K4HgP2 in R-3m by HSE → electronic contribution to the dielectric constant 4.33, optical refractive index 2.08, birefringence Δn 0.429, sub-bandgap reflectance 0.123, electronic polarizability 30.7 Å³ per formula unit
GaVO4 in C2/m by r²SCAN → electronic contribution to the dielectric constant 5.09, ε0 − ε∞ 31.8, optical refractive index 2.26, birefringence Δn 0.359, sub-bandgap reflectance 0.149, electronic polarizability 9.35 Å³ per formula unit